First-principles data

When In$_2$GeS$_5$ (space group C2/m) is calculated with r2SCAN meta-GGA, the density is 3.92 g/cm³, the decomposition energy ΔE$_d$ (compound minus competing phases) is 15 meV/atom and the cohesive energy E$_c$ is 3.55 eV/atom.